Computed values

a solid solution of 50 mol% WS₂ in MoS₂, Nb-doped at a level of 10^20.7 cm⁻³, grown under hydrogen (10^−3.5 bar, 925 °C, anion share 0.88) and thermally annealed at 425 °C was studied in HSE06 defect energies with mass action (remark: hydrogen from H2 or its compound with the anion, whichever gives it the lower chemical potential), where its log10 hole carrier concentration (cm-3) equals 20.70, its base-10 logarithm of the equilibrium solubility in cm⁻³ equals 20.57 and its chemical-potential supersaturation equals 0.0899 eV.

Na-doped SnS (10^19.7 cm⁻³) grown at 400 °C with an anion share of 1 was studied in HSE (33% exact exchange) defect energies in mass action, where its log10 hole carrier concentration (cm-3) equals 19.70, its log₁₀(compensating charge density/cm⁻³) equals 15.59 and its chemical-potential supersaturation equals 0.0750 eV.

Be-doped GaSe (10^18.5 cm⁻³) grown at 900 °C with an anion share of 0.7 was studied in r2SCAN, where its log10 hole carrier concentration (cm-3) equals 17.44, its acceptor energy level equals 0.178 eV, its base-10 logarithm of the equilibrium solubility in cm⁻³ equals 18.32 and its chemical-potential supersaturation equals 0.0694 eV.

Within r2SCAN, a 4H-SiC crystal grown in hydrogen (10^−1 bar, 1650 °C, anion share 1) with Al incorporated at 10^18.4 cm⁻³ (remark: hydrogen from H2 or its compound with the anion, whichever gives it the lower chemical potential) is found to have a log10 hole carrier concentration (cm-3) of 17.75, a log₁₀(compensating charge density/cm⁻³) of 12.14 and a chemical-potential supersaturation of -1.22 eV.